Sn_Ti in γ-TiAl(110) (Al termination, site depth 4.2 Å), Miller indices refer to the four-atom cell by rev-vdW-DF2 → Δz of Sn from the topmost clean-surface atoms (positive outward) -4.11 angstrom, off-site relaxation distance of tin 0.04 angstrom, distance from the tin atom to its nearest titanium neighbor 2.75 angstrom, distance from the tin atom to its nearest aluminum neighbor 2.92 angstrom, Sn Bader charge -1.10 e, maximum host-atom displacement Δr_max 0.11 angstrom
Ru(0001) slab with a single Sn-for-Ru substitution at 2.1 Å depth by rev-vdW-DF2 → Δz of Sn from the topmost clean-surface atoms (positive outward) -2.04 angstrom, off-site relaxation distance of tin 0.02 angstrom, distance from the tin atom to its nearest ruthenium neighbor 2.68 angstrom, Sn Bader charge 0.68 e, maximum host-atom displacement Δr_max 0.11 angstrom
single Sn_Si defect 2.5 Å beneath the Si-terminated t-MoSi₂(112) surface by rev-vdW-DF2 → Δz of Sn from the topmost clean-surface atoms (positive outward) -2.37 angstrom, off-site relaxation distance of tin 0.12 angstrom, distance from the tin atom to its nearest silicon neighbor 2.67 angstrom, distance from the tin atom to its nearest molybdenum neighbor 2.68 angstrom, Sn Bader charge 0.22 e, maximum host-atom displacement Δr_max 0.38 angstrom
Ta(110) slab with a single Sn-for-Ta substitution at 4.6 Å depth by rev-vdW-DF2 → Δz of Sn from the topmost clean-surface atoms (positive outward) -4.56 angstrom, off-site relaxation distance of tin 0.02 angstrom, distance from the tin atom to its nearest tantalum neighbor 2.94 angstrom, Sn Bader charge -0.68 e, maximum host-atom displacement Δr_max 0.12 angstrom
Co/Si-terminated CoSi₂(110) slab with Sn substituted for one of its top-layer Si atoms by rev-vdW-DF2 → Δz of Sn from the topmost clean-surface atoms (positive outward) 0.63 angstrom, off-site relaxation distance of tin 0.70 angstrom, distance from the tin atom to its nearest cobalt neighbor 2.59 angstrom, distance from the tin atom to its nearest silicon neighbor 2.68 angstrom, Sn Bader charge 0.36 e, maximum host-atom displacement Δr_max 0.13 angstrom
CoSi(100) slab with one Sn atom substituted at the Co site 3.0 Å below its Co/Si-terminated surface by rev-vdW-DF2 (remark: metastable, as a structure with a displaced host atom lies over 1 eV lower) → Δz of Sn from the topmost clean-surface atoms (positive outward) -2.78 angstrom, off-site relaxation distance of tin 0.29 angstrom, distance from the tin atom to its nearest cobalt neighbor 2.53 angstrom, distance from the tin atom to its nearest silicon neighbor 2.60 angstrom, Sn Bader charge 0.46 e, maximum host-atom displacement Δr_max 0.63 angstrom
IrAl(110) slab with one Sn atom substituted at the Al site 2.2 Å below its Al/Ir-terminated surface by rev-vdW-DF2 → Δz of Sn from the topmost clean-surface atoms (positive outward) -2.16 angstrom, off-site relaxation distance of tin 0.08 angstrom, distance from the tin atom to its nearest iridium neighbor 2.59 angstrom, distance from the tin atom to its nearest aluminum neighbor 3.01 angstrom, Sn Bader charge 0.95 e, maximum host-atom displacement Δr_max 0.16 angstrom
one tin atom incorporated on the cobalt sublattice of CoAl at 4.1 Å below the Al/Co-terminated (110) face by rev-vdW-DF2 → Δz of Sn from the topmost clean-surface atoms (positive outward) -4.01 angstrom, off-site relaxation distance of tin 0.13 angstrom, distance from the tin atom to its nearest aluminum neighbor 2.62 angstrom, distance from the tin atom to its nearest cobalt neighbor 2.74 angstrom, Sn Bader charge -0.99 e, maximum host-atom displacement Δr_max 0.32 angstrom
Sn in place of one Si atom 0.4 Å below the Si-terminated NbSi2(10-12) surface by rev-vdW-DF2 → Δz of Sn from the topmost clean-surface atoms (positive outward) 0.13 angstrom, off-site relaxation distance of tin 0.52 angstrom, distance from the tin atom to its nearest silicon neighbor 2.81 angstrom, distance from the tin atom to its nearest niobium neighbor 2.91 angstrom, Sn Bader charge -0.05 e, maximum host-atom displacement Δr_max 0.06 angstrom
Pd(111) with one top-layer Pd atom replaced by Sn by rev-vdW-DF2 → Δz of Sn from the topmost clean-surface atoms (positive outward) 0.07 angstrom, off-site relaxation distance of tin 0.07 angstrom, distance from the tin atom to its nearest palladium neighbor 2.77 angstrom, Sn Bader charge 0.76 e, maximum host-atom displacement Δr_max 0.04 angstrom
one Sn solute atom at a top-plane substitutional site of the Mo(321) stepped surface by rev-vdW-DF2 → Δz of Sn from the topmost clean-surface atoms (positive outward) 0.48 angstrom, off-site relaxation distance of tin 0.49 angstrom, distance from the tin atom to its nearest molybdenum neighbor 2.80 angstrom, Sn Bader charge -0.20 e, maximum host-atom displacement Δr_max 0.12 angstrom
one Sn atom replacing one Si atom 0.4 Å under the Si-terminated (10-12) face of TaSi₂ by rev-vdW-DF2 → Δz of Sn from the topmost clean-surface atoms (positive outward) 0.14 angstrom, off-site relaxation distance of tin 0.51 angstrom, distance from the tin atom to its nearest silicon neighbor 2.81 angstrom, distance from the tin atom to its nearest tantalum neighbor 2.94 angstrom, Sn Bader charge -0.05 e, maximum host-atom displacement Δr_max 0.06 angstrom
Sn in place of one Nb atom in the top plane of the Nb(110) surface by rev-vdW-DF2 → Δz of Sn from the topmost clean-surface atoms (positive outward) 0.36 angstrom, off-site relaxation distance of tin 0.36 angstrom, distance from the tin atom to its nearest niobium neighbor 3.00 angstrom, Sn Bader charge -0.66 e, maximum host-atom displacement Δr_max 0.14 angstrom
Ir(100) slab with a single Sn-for-Ir substitution at 1.8 Å depth by rev-vdW-DF2 (remark: the real surface reconstructs, unlike this one) → Δz of Sn from the topmost clean-surface atoms (positive outward) -1.81 angstrom, off-site relaxation distance of tin 0.02 angstrom, distance from the tin atom to its nearest iridium neighbor 2.71 angstrom, Sn Bader charge 1.13 e, maximum host-atom displacement Δr_max 0.07 angstrom